PBEsol on r²SCAN+rVV10 geometries predicts that an unsupported 8-cation-layer (011) slab cleaved from ferroelectric o-HfO<sub>2</sub> (Pca21) (c as polar axis, positive polar surface decorated with Cl⁻ and negative one with H⁺, areal density 1 per 37 Å² each) (remark: not checked against measurements; the bare film is only metastable) has a HCl adsorption energy per pair of charges placed on the faces, relative to the clean slab (negative if exothermic) of -3.153 eV. RPBE ΔSCF on r²SCAN+rVV10 geometries gives a Hf atom (bonded to 4 N, and to 2 Pt of the surface) of intact adsorbed Hf(NMe2)4 on bare Pt(111) surface (θ = 0.94 nm⁻²) (remark: its lab check passed, but had no case like this; its calibration, in a metal, may not carry over; less sure for a transition metal in a compound) a Hf 4f7/2 BE (vs. E<sub>F</sub>, one-point calibration to experiment) of 15.07 eV. r²SCAN+rVV10//rev-vdW-DF2 predicts that the reaction Sc(Me-amd)Cp2(g) + 25/4 [AlH(CH3)2]2(g) → Al3Sc(s) + 2 AlCp(g) + 15/2 Al(CH3)3(g) + C2H4(g) + 2 HCN(g) + 13/2 H2(g) + 5/2 CH4(g) (Me-amd: N,N'-dimethylacetamidinate) (remark: this method missed its lab check, putting depositions too far uphill) has a ZPE-uncorrected reaction energy (electronic energies only) of 11.79 eV, a Δ<sub>r</sub>G at 200 °C, p<sub>i</sub> = 1 bar for every gas of 1.50 eV, a Δ<sub>r</sub>G at 300 °C, p<sub>i</sub> = 1 bar for every gas of -0.45 eV and a Δ<sub>r</sub>G at 400 °C, p<sub>i</sub> = 1 bar for every gas of -2.38 eV. LAK ΔSCF on r²SCAN geometries predicts that the metal atom (of those within 4 Å) whose 1s level changes most at interstitial H (charge +1) in amorphous InZnO_x (In/Zn = 1/3) (remark: not checked against measurements; a learned potential made the glass; without the cell's charged background, about 0.2 eV higher per unit of positive charge; some sites include a lasting rearrangement of the glass) has a Zn 2p CLS (min. of 25 Zn sites, site BE minus average Zn BE in the defect-free film) of -0.37 eV, a XPS binding-energy shift of Zn 2p from the zinc average in the defect-free film (highest value among 25 sites where the probed atom is Zn) of 0.97 eV, an average Zn 2p binding energy shift of the 5 Zn atoms coordinated by 3 O, with respect to the Zn average in the defect-free film of 0.58 eV and an average Zn 2p binding energy shift of the 20 Zn atoms coordinated by 4 O, with respect to the Zn average in the defect-free film of 0.15 eV. r²SCAN predicts that cubic zinc sulfide (ZnS) (F-43m, #216) (under uniaxial tension along [100], all other stress components relaxed) (remark: past the first instability in r2SCAN) has a [010] lateral strain at a longitudinal tensile strain of 47.5% of -8.3 %, a [010] lateral strain at a longitudinal tensile strain of 50% of -8.5 %, a [010] lateral strain at a longitudinal tensile strain of 52.5% of -8.7 %, a [010] lateral strain at a longitudinal tensile strain of 55% of -9.2 % and a [010] lateral strain at a longitudinal tensile strain of 57.5% of -10.1 %. r²SCAN gives an O vacancy with Mg in place of Hf beside it near the interface of amorphous HfO2 on amorphous SiO2 (z = 1.2 Å into amorphous HfO<sub>2</sub>, with z = 0 at interface 1) (remark: one site in one model; a nearby site is lower; a lower state of another sort isn't counted; a lower structure may be missing; not checked against measurements) a passivation reaction energy (negative if exothermic) exchanging atoms with hcp Mg and hcp Hf (Fermi level at mid-gap of amorphous HfO2) of 1.34 eV. PW6B95-D3(BJ)//ωB97X-D3(BJ) predicts that the reactant complex of the gas-phase reaction Hf(CH3O)3Cp + cyclo[NHSiH2NHSiH2] → Hf(NHSiH2NHSiH2OCH3)(CH3O)2Cp (singlet; second reactant: a molecular model of a silazane ring of two Si; surface modeled: silicon nitride) (remark: not checked against measurements; a structure keeps a stray imaginary mode) has a ΔH(298 K) relative to separated reactants of -31.8 kJ/mol. r²SCAN ΔSCF on r²SCAN+rVV10 geometries gives a surface Ti atom (bonded to 2 F and 3 O, and to 2 O of the adsorbate; 1.0 Å below the adsorbate-free surface's top heavy atom) beside intact adsorbed acetylacetone (enol) on fluorinated anatase TiO2(101), with 5.2 terminal F and 5.2 bridging F per nm² (coverage 0.86 per nm²) (remark: its lab check passed, but had no case like this; its calibration, in a metal, may not carry over; a bond of the surface opens; less sure, as electrons probably drifted into a level that the hole pulls down; functionals disagree widely; less sure for a transition metal in a compound) a Ti 2p3/2 core-level binding energy (CLBE, from the surface's pre-adsorption vacuum level, aligned to one measured peak) of 465.92 eV.